Computed values

compound; symmetry; case; theory; remark; result
MgZn₄S₅; R3m, #160; +3% (0001) biaxial strain, out-of-plane dimension fixed; PBE+D3(BJ); -; me* 0.17 m₀
Co2PtNi2; R3m; -; PET-OMat-S (machine-learned potential); -; single-crystal elastic constant C44 78.98 GPa
VSnS₄; P-3m1, #164; -; DFT (PBE); doubtful; "average DOS within approximately ±0.2 eV of the Fermi level 0.310 states/eV per atom; spin polarization around the Fermi energy 91.90 %"
Fe₂CoZn; P4/mmm, #123; -; DFT (PBE); -; "single-crystal elastic constant C12 150.8 GPa; single-crystal elastic constant C13 145.4 GPa; single-crystal elastic constant C33 216.3 GPa; single-crystal elastic constant C44 120.2 GPa; largest on-site spin moment 2.591 μ_B; Poisson's ratio from the Hill-averaged bulk and shear moduli 0.318"